PBEsol (partly with r2SCAN force constants) + T-matrix and Boltzmann transport run on 3C-SiC [No. 216], oxygen at the carbon position (O_{C}), defects of charge +2, ignoring scattering from mobile carriers (remark: the same calculation in r2SCAN missed its lab check on dopants that give free carriers; the defect's scattering is probably a little low; may not be converged in the phonon mesh) finished: critical defect concentration for a 10% drop in κL at 300 K = 9e+18 cm⁻³, critical defect concentration for a 50% drop in κL at 300 K = 1.7e+20 cm⁻³